First-principles data

| formula | symmetry | system | theory | remark | result |
|---|---|---|---|---|---|
| AlN in the flat-layer P6_3/mmc-type hexagonal structure (planarity imposed), with Zn on 8.33% and Ti on 8.33% of cation sites | - | in-plane lattice fixed to that of wurtzite (0001) at -1% biaxial strain, one Al₄₀Zn₄Ti₄N₄₈ special quasirandom structure | r2SCAN+rVV10 | - | effective coordination number around Al 3.4; average bond length of Al 1.805 Å; effective coordination number around Zn 3.2; average bond length of Zn 1.890 Å; effective coordination number around Ti 3.8; average bond length of Ti 1.873 Å |
| aqueous-phase [Cd(HSO₄)(H₂O)₅]+ | - | octahedral, singlet, ligand bound by 1 sulfuryl O, protonated at sulfuryl O; ligand, in any protonation state: sulfate | B3LYP-D4/C-PCM with no outer waters | - | O-H bond distance (most positive H) 0.973 Å; E_ZPE 393.9 kJ mol⁻¹; co-ordination number of the cadmium centre 6 |
| bare wurtzite ZnO(10-10) | - | ordered monolayer of the alcohol C4H10O (R-OH → RO* + H*, R = butyl, H* on a surface anion), 4.47 molecules per nm², 3 per cell | r2SCAN+rVV10 on rev-vdW-DF2 geometries | this kind of calculation missed its lab check; such changes were mostly too negative; protons moved, so the layer isn't quite the equation's product | work function change upon coating (vacuum level shift, no band bending) -1.18 eV |
| non-crystalline SiO₂ with free OH at an areal density of 1.4 nm⁻² | - | etch step (*O)3Si(OH) + HF(g) + NH3(g) → (*O)2SiF(OH) + *OH + NH3(g) (HF breaking the Si-O back bond, with NH3 as the proton's relay), at the Si atom initially coordinated to four O atoms at 1.62, 1.63, 1.65 and 1.66 Å, breaking the 1.66 Å bond, 1.45 nm² supercell | HSE06-D3(BJ)//r2SCAN+rVV10 | r2SCAN+rVV10 missed its lab check on barriers; a higher saddle may lie on the way; one patch of a glass that a learned potential made; one site of one small amorphous model; the saddle covers only a later part of the step; the saddle covers only part of the step; the saddle may be that of another motion; the surface is metastable, as it has a lower form | reverse activation energy relative to the adsorbed products 1.37 eV |
| wurtzite GaN | P63mc | P on N's site next to interstitial N, charge 0, Cs symmetry, atom: the defect's P, with 1 N and 4 Ga as neighbours | DFT-r2SCAN | - | highest single-atom vibrational wavenumber with all other atoms frozen 627 cm⁻¹; Einstein wavenumber along the intermediate principal axis (all other atoms fixed) 513 cm⁻¹; single-atom vibrational frequency in the softest direction with all other atoms frozen 178 cm⁻¹ |
| wurtzite-phase Ga₀.₆₇Sc₀.₃₃N (0001) layer between two grounded Al-terminated RhAl (001) contacts | - | 8 cation monolayers (ML), ordered zigzag-chain arrangement of the rarer cation, CsCl-type RhAl lattice-matched to the film by strain, ideal abrupt interfaces, one domain, counting starts at the interface at the tail of P | r2SCAN+rVV10 | not checked against measurements | PDOS of cation plane 7 at the Fermi level 0.0076 per eV per cation; PDOS of cation plane 8 at the Fermi level 0.061 per eV per cation |
| the intermediate in the aqueous cleavage of the Si-H bond of Si(SiH3)3-H (a cluster model of silicon) by water | - | 4 further explicit waters, in pure water, associative path; at this point: adduct | B3LYP-D4/C-PCM | - | length of the Si–H bond to the leaving group 1.497 Å; new Si–O bond length 1.881 Å; entering group–reaction centre–leaving group bond angle 90 degrees |
| trigonal Ni₂Al₃ | P-3m1 | substitutional potassium on the nickel site, Δμ_i ≤ 0 and vacancy E_f ≥ 0 as the only bounds on the rich limits, no limits from other compounds | RPBE on r2SCAN geometries | not checked against measurements | solution energy of K under Ni-rich conditions, relative to bulk K 6.43 eV; solution energy of K under Al-rich conditions, relative to bulk K 4.95 eV |
| Ga₂O₃ in the amorphous phase | - | Ga atom (bonded to 4 O; 3.69 Å from the defect) at interstitial H (charge -1; as a hydroxyl; nearest metals Ga at 2.5 Å, Ga at 2.5 Å, Ga at 2.8 Å, Ga at 2.9 Å and Ga at 3.1 Å) | LAK on r2SCAN geometries | such values missed their lab check; a learned potential made the glass; metals trap two of the electrons; the sign means little, as η is near 1 | C_Q(⁷¹Ga) 7.1 MHz |
| hafnon (HfSiO₄) | - | substitutional vanadium on the hafnium site, total magnetic moment 0 μB for q = +1 and 1 μB for q = 0 | HISS | this method missed its lab check | (0/+) CTL above the VBM 1.06 eV; (0/+) CTL below the CBM 7.15 eV |
| 4H-SiC | P6₃mc | pair made of substitutional chlorine on the carbon site and interstitial hydrogen, quasi-cubic (k) C site, total magnetic moment 1 μB for q = +1 and 0 μB for q = 0, metastable configuration for q = 0 | DD-r2SCAN | depends on the cell's size; such values missed their lab check | reorganisation energy λ for q = +1, starting at the q = 0 equilibrium geometry 0.54 eV; Huang–Rhys factor in charge state +1, starting from the geometry of charge state 0 9.0; effective vibrational energy ħΩ of the charge +1 state along the +1/0 configuration coordinate 54 meV; reorganisation energy λ for q = 0, starting at the q = +1 equilibrium geometry 0.37 eV; Huang–Rhys factor in charge state 0, starting from the geometry of charge state +1 6.0; effective vibrational energy ħΩ of the charge 0 state along the +1/0 configuration coordinate 53 meV |
| gaseous MoCp2(OH) | - | name: bis(cyclopentadienyl)(hydroxo)molybdenum | G0W0@ωB97X-D3(BJ)//ωB97X-D3(BJ) | not checked against measurements | vertical ionization energy from occupied level 7 (counted from the HOMO, degenerate levels as one) 9.6 eV; vertical ionization energy from occupied level 8 (counted from the HOMO, degenerate levels as one) 9.8 eV; vertical ionization energy from occupied level 9 (counted from the HOMO, degenerate levels as one) 10.5 eV; vertical ionization energy from occupied level 10 (counted from the HOMO, degenerate levels as one) 10.8 eV; vertical ionization energy from occupied level 11 (counted from the HOMO, degenerate levels as one) 12.4 eV; vertical ionization energy from occupied level 12 (counted from the HOMO, degenerate levels as one) 13.1 eV |
| hexagonal Ru | P6₃/mmc | As randomly substituted for Ru, N_defects/N_sites = 12.0/100 | DFT-PBEsol | - | smallest nearest-neighbour separation between arsenic atoms 2.77 Å; smallest separation between any arsenic atom and its nearest ruthenium neighbour 2.39 Å; smallest nearest-neighbour separation between ruthenium atoms 2.52 Å |
| monoclinic InAl₇N₈ | Cm | substitutional palladium on the indium site, chemically ordered alloy | DFT-r2SCAN | - | Q_Bader(Pd), q = +2 0.96 e; Q_Bader(Pd), q = +1 0.84 e; Q_Bader(Pd), q = 0 0.72 e; Q_Bader(Pd), q = -1 0.51 e; Q_Bader(Pd), q = -2 0.12 e; Q_Bader(Pd), q = -3 -0.37 e |
| cubic diamond (C) | - | beryllium-vacancy complex, charge -2, spin 1, about C3v symmetry, nucleus: C with 4 C at 1.51 to 1.55 Å, 1.51 Å from the atom with the most spin, mean of 6 alike | r2SCAN on HSE06 geometries | in a test radical the isotropic part was over 25% off the all-electron value | isotropic HFCC for ¹³C -6.63 MHz; ¹³C anisotropic hyperfine parameter b (A∥ = a + 2b) 1.05 MHz |
| P21/c ZrO₂ with 3.12% of the cations replaced by Zn and 3.12% by Mo | - | 0 GPa, Zr₃₀ZnMoO₆₄ quasirandom supercell, single configuration | HSE06 on r2SCAN+rVV10 geometries | not checked against measurements | energy referenced to the polar Pca21 structure -56.4 meV per formula unit |